First-principles data

Formula  Symmetry  System  Functional  N(E) within ~0.2 eV of E_F [states/eV per atom]
ZrMoN2  P-3m1  -1.5% biaxial strain in the (0001) plane  DFT-PBEsol  0.290